Calculated properties

Within HISS+SOC, HfZr5S6 [P-62m] is found to have a N(E) within ~0.4 eV of EF of 0.238 states/eV per atom.

TiNb3S4Se4 [P3m1] was studied in r2SCAN+D3(BJ) (remark: doubtful), where its N(E) within ~0.4 eV of EF equals 0.367 states/eV per atom.

Sc3TiN4 [P2/c] was studied in GGA-PBEsol, where its N(E) within ~0.4 eV of EF equals 0.209 states/eV per atom.

Within r²SCAN, MnPt9Au2 [P4/mmm] (+1.5% biaxial strain in the (100) plane) is found to have a N(E) within ~0.4 eV of EF of 0.824 states/eV per atom, a degree of spin polarisation around EF of 1.89 % and a largest local magnetic moment (spin contribution) of 4.129 Bohr magnetons.

Within DFT-LDA, Fe2TlTe3 [Cmcm] is found to have a N(E) within ~0.4 eV of EF of 0.842 states/eV per atom, a degree of spin polarisation around EF of -10.14 % and a largest local magnetic moment (spin contribution) of 1.537 Bohr magnetons.

MnPt2Pd8 [C2/m] (spins alternating (001) planes) was studied in r²SCAN, where its N(E) within ~0.4 eV of EF equals 1.241 states/eV per atom, its largest local magnetic moment (spin contribution) equals 4.278 Bohr magnetons and its E − EFM (FM-initialized reference) equals 20.82 meV per Mn atom.

TaMo3SSe7 [Pm] was studied in r2SCAN-L, where its N(E) within ~0.4 eV of EF equals 0.308 states/eV per atom.

ZnS2C2Se6F6 [R-3] was studied in DFT-LDA, where its N(E) within ~0.4 eV of EF equals 0.144 states/eV per atom.